Simulation summary

With scalar-relativistic r2SCAN, we obtain for an isolated neutral He–Ba atom pair (lowest electronic state found, spin-unrestricted) a number of excess majority-spin electrons at a distance of 3 Å of 0.00, a number of excess majority-spin electrons at a distance of 3.25 Å of 0.00, a number of excess majority-spin electrons at a distance of 3.5 Å of 0.00 and a number of excess majority-spin electrons at a distance of 4 Å of 0.00.